Calculated properties

- amorphous In-Ga oxide (In:Ga = 3:1), In atom (bonded to 5 O; 3.46 Å from the defect) at an O vacancy holding one H (charge +1; as H on metal; the missing O was bonded to 4 In; nearest metals In at 2.2 Å, In at 2.4 Å, In at 2.6 Å, In at 2.7 Å and Ga at 2.9 Å): r²SCAN (remark: not checked against measurements; a learned potential made the glass; without the cell's charged background, about 0.2 eV higher per unit of positive charge; with the core hole its sign may differ) initial-state In 1s core-level binding energy shift relative to the In average in the defect-free film -0.32 eV, ΔE_B(In 1s, initial state) with respect to the same site in the defect-free cell 0.04 eV
- amorphous In2O3, In atom (bonded to 5 O; 3.76 Å from the defect) at interstitial H (charge -1; as H on metal; nearest metals In at 1.8 Å, In at 2.0 Å, In at 3.1 Å, In at 3.2 Å and In at 3.2 Å): r²SCAN (remark: not checked against measurements; a learned potential made the glass; usually not the lowest form at this charge; without the cell's charged background, about 0.2 eV higher per unit of positive charge; with the core hole its sign may differ) initial-state In 1s core-level binding energy shift relative to the In average in the defect-free film -0.17 eV, ΔE_B(In 1s, initial state) with respect to the same site in the defect-free cell 0.01 eV